- amorphous In-Ga-Zn oxide (In:Ga:Zn = 5:1:3), O atom (bonded to 4 In; 3.03 Å from the defect) at an O vacancy holding one H (charge -1; as H on metal; the missing O was bonded to 2 In and 2 Zn; nearest metals In at 1.6 Å, In at 2.0 Å, Zn at 2.1 Å, Zn at 3.2 Å and Zn at 3.5 Å): HSE06 on r2SCAN geometries (remark: such values missed their lab check; a learned potential made the glass; metals trap two of the electrons, and in HSE06 such forms are almost never as stable as charge +1) quadrupole coupling C_Q of ¹⁷O -2.57 MHz
- amorphous phase of InGaZnO4 (3 K/ps quench), O atom (bonded to 2 In and 2 Ga; 2.84 Å from the defect) at an O vacancy with one H 2.9 Å away (charge -1; as H on metal; the missing O was bonded to 3 In; the metals nearest to the vacant site are In at 1.9 Å, In at 1.9 Å, In at 2.0 Å, Zn at 2.9 Å and Ga at 3.5 Å): LAK on r2SCAN geometries (remark: such values missed their lab check; a learned potential made the glass; metals trap two of the electrons, and in HSE06 such forms are almost never as stable as charge +1; includes a lasting rearrangement of the glass) quadrupole coupling C_Q of ¹⁷O -3.70 MHz
- amorphous InGaZnO_x (In/Ga/Zn molar ratio 2/1/2), O atom (bonded to 2 In and 2 Zn; 2.67 Å from the defect) at an O vacancy holding two H (charge +2; as one H on metal and a hydroxyl; the missing O was bonded to 2 In and 1 Zn; nearest metals In at 1.8 Å, Zn at 2.5 Å, Zn at 2.7 Å, In at 2.8 Å and Zn at 3.2 Å): r2SCAN meta-GGA (remark: such values missed their lab check; a learned potential made the glass; the structure isn't a minimum in HSE06; includes a lasting rearrangement of the glass) quadrupole coupling C_Q of ¹⁷O 2.51 MHz, field-gradient asymmetry η 0.49
- amorphous InZnO_x (In/Zn = 1/5), O atom (bonded to 4 Zn at 1.91 to 2.11 Å), pristine structure from quench run 4: r2SCAN with semicore states (remark: such values missed their lab check; a learned potential made the glass) quadrupole coupling C_Q of ¹⁷O 3.77 MHz
- amorphous In-Ga oxide (In:Ga = 1:2), O atom (bonded to 3 In and 1 Ga; 2.97 Å from the defect) at interstitial H (charge -1; as a hydroxyl; nearest metals Ga at 2.3 Å, Ga at 2.5 Å, Ga at 2.5 Å, Ga at 2.6 Å and In at 3.0 Å): HSE06 on r2SCAN geometries (remark: such values missed their lab check; a learned potential made the glass; metals trap two of the electrons, and in HSE06 such forms are almost never as stable as charge +1; includes a lasting rearrangement of the glass) quadrupole coupling C_Q of ¹⁷O 2.67 MHz
- amorphous GaZnO_x (Ga/Zn = 1/1), O atom (bonded to 3 Ga and 1 Zn; 3.44 Å from the defect) at an O vacancy (charge 0; the missing O was bonded to 1 Ga and 3 Zn; nearest metals Zn at 1.5 Å, Zn at 1.6 Å, Zn at 1.9 Å, Ga at 1.9 Å and Zn at 3.7 Å): HSE06 on r2SCAN geometries (remark: such values missed their lab check; a learned potential made the glass) quadrupole coupling C_Q of ¹⁷O -3.10 MHz
- amorphous InGaZnO_x (In/Ga/Zn molar ratio 1/3/2), O atom (bonded to 2 Ga and 1 Zn; 2.49 Å from the defect) at an O vacancy with one H 3.9 Å away (charge -1; as H on metal; the missing O was bonded to 2 Ga and 1 Zn; the metals nearest to the vacant site are Zn at 1.2 Å, Ga at 1.8 Å, Ga at 2.2 Å, Zn at 3.1 Å and Zn at 3.6 Å): LAK on r2SCAN geometries (remark: such values missed their lab check; a learned potential made the glass; metals trap two of the electrons, and in HSE06 such forms are almost never as stable as charge +1; includes a lasting rearrangement of the glass) quadrupole coupling C_Q of ¹⁷O 5.57 MHz
- amorphous InGaO_x (In/Ga = 2/1), O atom (bonded to 3 In; to 2 In and 1 Ga without the defect; 3.82 Å from the defect) at an O vacancy holding one H (charge -1; as H on metal; the missing O was bonded to 2 In and 2 Ga; nearest metals In at 1.6 Å, In at 2.0 Å, Ga at 2.2 Å, Ga at 3.0 Å and Ga at 3.3 Å): LAK on r2SCAN geometries (remark: such values missed their lab check; a learned potential made the glass; it may ionize in a larger cell; metals trap two of the electrons, and in HSE06 such forms are almost never as stable as charge +1; includes a lasting rearrangement of the glass) quadrupole coupling C_Q of ¹⁷O -2.51 MHz